Calculated properties

WTi2SSe5, freestanding sheet
functional: HSEsol
remark: doubtful: it includes the strain energy of another functional's geometry
mixing energy relative to isostructural Ti3SSe5 and W3SSe5 sheets: 47.82 meV atom⁻¹